Simulation summary

Task: estimate the r²SCAN, of the electrons alone, at long wavelengths result for monoclinic RbVB2O6 (Cc, monoclinic).
Answer: refractive index n 1.811 and double refraction 0.317

Q: What does r²SCAN, of the electrons alone, at long wavelengths give for Sm3CuGeS7 (P63)?
A: The refractive index n is 2.663 and the double refraction is 0.058.

Task: estimate the r²SCAN, of the electrons alone, at long wavelengths result for NaTlSe (P4/nmm).
Answer: refractive index n 2.722 and double refraction 0.139

Q: What does r²SCAN, of the electrons alone, at long wavelengths give for hexagonal LaSeF (lanthanum fluoride selenide) (P6_3/mmc, hexagonal)?
A: The refractive index n is 2.404 and the double refraction is 0.095.

Task: estimate the r²SCAN, of the electrons alone, at long wavelengths result for orthorhombic KHgScTe3 (Cmcm, orthorhombic).
Answer: refractive index n 2.865 and double refraction 0.831

Q: What does r²SCAN, of the electrons alone give for beta-niobium oxynitride?
A: The refractive index n is 3.066 and the double refraction is 0.316.

Task: estimate the r²SCAN, of the electrons alone, at long wavelengths result for orthorhombic SbF3 (antimony trifluoride) (Aea2, orthorhombic).
Answer: refractive index n 1.648 and double refraction 0.088
Experimentally, SbF3 (Ama2) has a refractive index of 1.574 (at 589 nm, least principal value).

Task: estimate the r²SCAN, of the electrons alone, at long wavelengths result for orthorhombic NdTiTaO6 (Pna2_1, orthorhombic).
Answer: refractive index n 2.274 and double refraction 0.141

Task: estimate the r²SCAN, of the electrons alone, at long wavelengths result for orthorhombic Cs2HfO3 (Cmcm, orthorhombic).
Answer: refractive index n 1.810 and double refraction 0.054

Task: estimate the r²SCAN, of the electrons alone, at long wavelengths result for RuP4 (C2/c).
Answer: refractive index n 3.955 and double refraction 0.334

Task: estimate the r²SCAN, of the electrons alone, at long wavelengths result for tetragonal TaON (tantalum oxynitride) (I4_1md, tetragonal).
Answer: refractive index n 2.586 and double refraction 0.057

Task: estimate the r²SCAN, of the electrons alone, at long wavelengths result for sulvanite Cu3VS4 (P-43m).
Answer: refractive index n 2.613 and double refraction 0.000

Q: What does r²SCAN, of the electrons alone, at long wavelengths give for rutile titanium dioxide (P4_2/mnm, tetragonal)?
A: The refractive index n is 2.645 and the double refraction is 0.230.
In experiments on it, the refractive index is 2.76 (rutile, average) and the size of the birefringence is 0.287 (rutile, mean value).

Task: estimate the r²SCAN, of the electrons alone, at long wavelengths result for 2H beta-copper(I) thiocyanate.
Answer: refractive index n 2.142 and double refraction 0.563

Task: estimate the r²SCAN, of the electrons alone result for zinc-blende boron phosphide.
Answer: refractive index n 2.957 and double refraction 0.000
In the lab, BP (F-43m) shows a refractive index of 3.1 (zincblende, visible range).

Task: estimate the r²SCAN, of the electrons alone result for K2SiO3 (Cmcm).
Answer: refractive index n 1.547 and double refraction 0.020
In experiments on K2SiO3 (phase not stated), the refractive index is 1.521 (at 589 nm, middle principal value, 298 K).